{"compound": "CoGe(BO3)2", "space_group": "R-3", "method": "r2SCAN+U", "elastic constant C15 [GPa]": 5.1}
{"compound": "As₂S₃O₁₂", "space_group": "P2₁/c", "method": "r2SCAN+rVV10", "elastic constant C44 [GPa]": 7.6, "elastic constant C55 [GPa]": 7.1, "elastic constant C66 [GPa]": 12.4, "elastic constant C15 [GPa]": 18.6, "elastic constant C25 [GPa]": 1.2, "elastic constant C35 [GPa]": 1.6}